DFT results

Formula; Space group; Case; Theory; Result
CoGaGeO5; P-1; -; r²SCAN+U; "density 5.75 g/cm³; signed distance to the hull of all other phases (positive above) 22 meV/atom"
Be1 Si1 Th2; R3m; spin polarization neglected; r²SCAN; V/N 23.9 Å^3/atom
Al2 Fe2 Mn1 Ni1; Amm2; -; GGA-PBEsol; heat of formation -0.21 eV per atom
Si3 Ti7; Fmmm; -; r²SCAN; net magnetic moment μ 0.02 μ_B/atom
LiNiGa2; Fm-3m; -; r²SCAN; "density 6.84 g/cm³; energy of cohesion 3.36 eV per atom; total density of states (TDOS) at EF 0.23 per eV per atom"
Zr3N4 (zirconium(IV) nitride); C2/m; -; AFQMC on cohesion (with the RPA's size correction); "AFQMC cohesive energy 7.19 eV per atom; relative correlation contribution to the cohesive energy 40 %"
La2Yb2Te5; Pmc21; -; r²SCAN+rVV10; V/N 32.6 Å^3/atom
InVTe3; P21/m; -; r²SCAN+rVV10; heat of formation -0.42 eV per atom
SrY2NiO5; Pnma; -; r²SCAN+U; heat of formation -3.12 eV per atom
N9 Zr8; Cmcm; -; r²SCAN; net magnetic moment μ 0.00 μ_B/atom
Al1 N5 Ti3; Cmcm; -; r²SCAN; "density 4.70 g/cm³; signed distance to the hull of all other phases (positive above) 135 meV/atom; energy of cohesion 6.18 eV per atom; total density of states (TDOS) at EF 0.03 per eV per atom"
Ba4 F1 Mn2 O11 Sb1 Ta1; Cmc21; (0 1 0) slab; r²SCAN; specific surface energy 0.87 J m⁻²
Cu1 Si1 Zr2; P21/m; -; r²SCAN; net magnetic moment μ 0.00 μ_B/atom
Hf1 Sn3; Cmmm; -; r²SCAN; heat of formation -0.14 eV per atom
Au2 Cu1 Ge1 P2; Cmmm; -; r²SCAN+rVV10; "density 9.31 g/cm³; signed distance to the hull of all other phases (positive above) 169 meV/atom; energy of cohesion 3.79 eV per atom; total density of states (TDOS) at EF 0.34 per eV per atom"
Au1 B1 Ge2 O6; P31m; -; r²SCAN; calculated bandgap 0.52 eV